CoCp(CO)2 adsorbed on Ge(100)-(2×1), with one OH and one H on each dimer, and every OH on the same side of the row, coverage 0.78 per nm², reacted: CoC7H6O3 (with OH from the surface, on Ge); HSE06-D3//r2SCAN+rVV10 (remark: not checked against measurements; other products may be lower); ΔE_ads, reactive, from the gas phase (exothermic < 0) -1.04 eV
MnCl2 bulk (R-3m), etch reaction MnCl2(s) + SMe2(g) → MnCl2(SMe2)(g); rev-vdW-DF2//r2SCAN+rVV10 (remark: only r2SCAN+rVV10 has a lab check's verdict); overall reaction energy, normalised to the number of atoms removed 1.02 eV
HF attack on a SiF3-OSiH3 cluster representing SiO2 with Si–O bond rupture in aqueous medium, 2 additional explicit water molecules, 1 M etchant, associative mechanism; PBE0-D3(BJ)/SMD//B3LYP-D4 (remark: this method missed its lab check); largest free energy barrier at 25 °C measured from the reactants or any preceding minimum 53.2 kJ mol⁻¹; log₁₀(k_TST/s⁻¹) per bond (25 °C, [etchant] = 1 M) 3.5
molybdenum monocarbide (P-6m2), single additional Ag atom, on a C site, having kicked out the C atom; r2SCAN; q_Bader(Ag) -0.28 e; Ag magnetic moment 0 μ_B; relaxation volume ΔV_rel 20.1 Å^3; minimum Ag-C distance 2.05 angstrom; minimum Ag-Mo distance 2.34 angstrom
β-gallium oxide, carbon dopant on an oxygen site adjacent to a chlorine dopant on an oxygen site, charge 0, spin 1/2, on the O site with 3 Ga at a mean 1.91 Å and the O site with 4 Ga at a mean 2.01 Å, about Cs symmetry, nucleus: O with 3 Ga at 1.83 to 1.96 Å, 2.98 Å from the atom with the most spin, mean of 2 alike; PBEsol on HSE06 geometries (remark: this charge is never the stable one); isotropic hyperfine interaction with the oxygen-17 nucleus -23.2 MHz; axial component of the ¹⁷O hyperfine tensor, (A∥ − A_iso)/2 -7.08 MHz; ¹⁷O NQCC 5.35 MHz; spin density integrated over the atom's Voronoi cell 0.044 electrons
amorphous In-Zn oxide (In:Zn = 1:1), O atom (bonded to 3 In and 1 Zn; 3.18 Å from the defect) at interstitial H (charge +1; as a hydroxyl; nearest metals Zn at 2.5 Å, Zn at 2.6 Å, Zn at 2.6 Å, In at 2.6 Å and In at 2.8 Å); r2SCAN (remark: such values missed their lab check; a learned potential made the glass); ¹⁷O quadrupolar coupling constant C_Q -2.96 MHz; quadrupole asymmetry parameter η 0.81
InF2(H2O)-NHIn(OH)2(H2O) cluster model of InN at the first transition state of indium–nitrogen bond scission by HF2⁻ in water, 3 further explicit waters, etchant at 1 mol/L, a path on which the metal first binds the new group; at this point: In-F forms and In-O breaks; B3LYP-D4/C-PCM; length of the In–N bond to the leaving group 2.183 angstrom; absolute value of the imaginary frequency 85 cm⁻¹; length of the forming In–F bond 2.488 angstrom; angle between the incoming and leaving groups at the reaction center 82 °
rutile tin dioxide (P4_2/mnm), scandium dopant on a tin site, net charge -1 e; PBEsol (partly with r2SCAN force constants) + T-matrix (remark: not checked against measurements; the defect's scattering is probably a little low; a charged defect's resonance can depend on the cell's size); lowest-lying phonon scattering resonance frequency, phase-shift derived, sharp or broad 3.9 THz